DFT results

| Formula | Case | Theory | Remark | Ti 2p3/2 binding energy (referenced to the Fermi level, calibrated to one measured line) [eV] |
|---|---|---|---|---|
| TiN(100) (clean surface) | surface Ti atom (bonded to 5 N, and to B of the adsorbate; level with the adsorbate-free surface's top heavy atom) beside the adsorbed product of the step B2H6 → H* + B2H5* (B2H6 dissociates at its B-H bond), coverage 0.86 per nm² | RPBE ΔSCF on r²SCAN+rVV10 geometries | its lab check passed, but had no case like this; its calibration, in a metal, may not carry over; the product may have lower forms | 454.83 |